ZrNb2MoN4 (P3m1), (11-20) surface, 7.5 Å film by HSE06 -> calculated band gap 0.00 eV
Cs2KRbMg2Cd2Sb4 (Fmm2) by PBEsol+D3(BJ) -> enthalpy of formation -0.51 eV per atom
Cu5O8 (F-43m, cubic) by PBEsol -> V/N 10.4 Å³/atom
Sn3S4Se2 (R3, rhombohedral) by HSE06+D3 -> cell length a 6.412 angstrom, lattice constant c 18.61 angstrom, D_calc 4.830 g/cm³, ⟨dNN⟩ 2.586 angstrom, average interlayer spacing 6.203 angstrom
Au2Zn2Al, (010) film, about 14 Å thick (on the ordered crystal's own axes), with Pd for the outermost Au by r2SCAN (remark: doubtful: the cells may differ in a second way, such as a distortion that only some of them made, so their differences needn't come from the stated change) -> N(E) within ~0.2 eV of EF 0.298 states/eV per atom
RbSnCl2I (P-1), (110) surface, 9.2 Å film by HLE16 -> ionization potential 7.52 eV
Nb3TiC2Sn2 (P3m1), neutral Ti-on-Nb antisite (site 3 of 3), 32-atom cell, from the pure elements by r2SCAN+SOC (remark: doubtful: it includes the strain energy of another functional's geometry) -> E_f -0.59 eV
Au3Sn2Bi2 (C2/m) by PET-MAD-S 1.6 (machine-learned potential) -> enthalpy of formation -0.06 eV per atom